Calculated properties

Within DFT (r2SCAN), Cr8Rh (space group I4/mmm) is found to have a formation energy of 0.02 eV/atom. Within DFT (r2SCAN), Zr4BN3 (space group Pm-3m) is found to have a surface energy γ of the lowest-energy face in its most stable termination at the nitrogen-rich limit of 1.54 J/m2 and a work function of the most stable termination of the lowest-energy surface in the N-rich limit of 2.26 eV. La24GaAl7O48 (space group Cm) was studied in hybrid DFT (HSE06), where its calculated VBM–CBM gap equals 5.80 eV. Within DFT (r2SCAN), BaIr3Ge2 (space group P6/mmm) is found to have a net magnetic moment μ of 0.00 μB per atom.